Computed values

When gallium fluoride in Pm-3m is calculated with r2SCAN, of the electrons alone, at long wavelengths, the refractive index is 1.435 and the Δn is 0.000. When GaF3 (R-3c) is measured, the refractive index is 1.457 (at 589 nm). We ran r2SCAN, of the electrons alone, at long wavelengths on NaHfF5 in C2/c and found that its refractive index is 1.387 and its Δn is 0.003. When Li3Sc(BO3)2 in P1 is calculated with HSE06, of the electrons alone, at long wavelengths, the refractive index is 1.692 and the Δn is 0.076. When K3Bi2(PO4)3 in C2/c is calculated with r2SCAN, of the electrons alone, at long wavelengths, the refractive index is 1.796 and the Δn is 0.049. We ran r2SCAN, of the electrons alone, at long wavelengths on TlCuHfS3 in Cmcm and found that its refractive index is 2.960 and its Δn is 0.382. We ran r2SCAN, of the electrons alone, at long wavelengths on KScCr2O8 in P-3 and found that its refractive index is 1.840 and its Δn is 0.133. When Cs3NbF8 in I-42m is calculated with r2SCAN, of the electrons alone, at long wavelengths, the refractive index is 1.543 and the Δn is 0.008. We ran r2SCAN, of the electrons alone, at long wavelengths on CsIO3 in R3m and found that its refractive index is 1.786 and its Δn is 0.115.